{"compound": "transition state of the gas-phase ligand exchange Cu(dmap)2 + SiH2Cl2 → CuH(dmap) + SiHCl2OCH(CH2N(CH3)2)(CH3)", "system": "doublet path, step 1 of 2; dmap: 1-dimethylamino-2-propoxide", "method": "ωB97X-D3(BJ)", "Cu–O distance (bond broken in the reaction) [Å]": 2.12, "Mayer bond order of the reaction's scissile Cu–O bond": 0.25, "Si–H distance (bond broken in the reaction) [Å]": 1.58, "Mayer bond order of the reaction's scissile Si–H bond": 0.67, "copper–hydrogen distance for the bond that the reaction forms [Å]": 1.88, "Mayer bond order of the new Cu–H bond made by the reaction": 0.28}
{"compound": "reactant complex of the gas-phase silylation Cu(P(CH3)3)(acac) + Si2H6 → Cu(P(CH3)3)(SiH3) + SiH3OC(CH3)(CHC(CH3)(O))", "system": "singlet; acac: acetylacetonate", "method": "ωB97X-D3(BJ)", "Cu–O distance (bond broken in the reaction) [Å]": 2.00, "Mayer bond order of the reaction's scissile Cu–O bond": 0.76, "length of the silicon–silicon bond that breaks during the reaction [Å]": 2.33, "Mayer bond order of the Si-Si bond cleaved in the reaction": 0.93, "copper–silicon distance for the bond that the reaction forms [Å]": 3.08, "Mayer bond order of the new Cu–Si bond made by the reaction": 0.06}